* Nb4O15Sr5 (P-3m1, trigonal), gap: own, wavelength: 450, height: 90: r²SCAN with the gap of HSE06, with independent particles highest principal refractive index n_max (450 nm) 2.22